Within DFT-PBEsol, Ga$_{3}$AlN$_{4}$ in Amm2, no. 38 (at 1.5 GPa) is found to have an a of 3.152 Å, a length of lattice vector b of 6.302 Å, a lattice parameter c of 8.904 Å, a D$_{calc}$ of 5.486 g/cc, a mean NN distance of 1.913 Å and an average distance from the N site to its 4 nearest neighbors of 1.929 Å.